DFT (LDA) predicts that AlBiPAs (P-4m2, No. 115) has a lowest optical phonon at the zone centre (negative if imaginary) of -71.99 cm⁻¹.
DFT-PBEsol predicts that AuSr2N (R-3m, No. 166) (remark: doubtful: two programs disagree under PBEsol) has a hole mass (harmonic mean over directions) of 2.022 m_e.